crystal & symmetry & system & method & calculated minimum direct band gap [eV] & experiment \\
\hline
LaCuOSe & P4/nmm, tetragonal & -1.6% equibiaxial strain in (001) & HSEsol & 2.684 & unstrained LaCuOSe (ZrCuSiAs type, P4/nmm): band gap = 2.8 eV \\
GeSi5C6 & P3m1, trigonal & keeping the SnSi5C6 lattice & PBEsol & 3.004 & - \\